hexagonal Ge3C (10-10) surface (P63mc, hexagonal), 9.3 Å thick
functional: PBEsol
mean NN distance: 2.106 Å
vertical distance between the film's topmost and bottommost nuclei: 8.007 Å
shortest interatomic distance: 1.857 Å